Na2SnBr4 (Cmmm), Tl substituting for Sn, 1 in 4 / r²SCAN / substitution energy E_sub: 0.42 eV
SiO₂ (C2/m, #12), H atom occupying an O lattice site (site 4 of 8), 1 out of 24 / r²SCAN+D3(BJ)-ATM (remark: doubtful: it includes the strain energy of another functional's geometry) / substitution energy E_sub: 7.09 eV
Nb₂CSSe (P3m1, #156), N atom occupying a C lattice site, 1 out of 7 / HSE06+D3(BJ) / substitution energy E_sub: -0.76 eV
CuInSiSe₄ (I4̄, #82), Al atom occupying a Si lattice site, 1 out of 5 / SevenNet-0 (machine-learned potential) / substitution energy E_sub: -0.89 eV